First-principles data

Compound	Symmetry	System	Theory	Result
ordered Sn₀.₇₅Ge₀.₂₅O	Cm	-	rVV10	longest Ge bond length in the first coordination shell 1.982 Å
ordered Sn₀.₅Ge₀.₅Se₂	P2/m	+2% uniaxial strain along [001]	PBE+D3(BJ)	longest Ge bond length in the first coordination shell 2.631 Å; average Poisson strain -0.801 %
CGe₂Si₄	Cm	-1% biaxial strain in the (010) plane	DFT (LDA)	longest Ge bond length in the first coordination shell 2.394 Å; ε_⊥ (normal to the (010) plane) 0.560 %
F₂Ge	Pnma	-1.5% biaxial strain in the (001) plane	PBE+D3(BJ)	longest Ge bond length in the first coordination shell 1.988 Å; ε_⊥ (normal to the (001) plane) 1.328 %
ordered Ge₀.₂₅Si₀.₇₅O₂	C2/m	+1.6% biaxial strain in the (001) plane	DFT-PBEsol	longest Ge bond length in the first coordination shell 1.906 Å; ε_⊥ (normal to the (001) plane) -1.525 %
MnP-type GeNi	-	-	DFT-PBE	longest Ge bond length in the first coordination shell 2.524 Å
ordered Sn₀.₂₅Ge₀.₇₅O₂	Pmmm	-3% biaxial strain in the (001) plane	DFT-PBE	longest Ge bond length in the first coordination shell 2.010 Å; ε_⊥ (normal to the (001) plane) 0.840 %
ZnGeCSe	I212121	+1.5% biaxial strain in the (100) plane	DFT-PBEsol	longest Ge bond length in the first coordination shell 1.967 Å; ε_⊥ (normal to the (100) plane) -1.725 %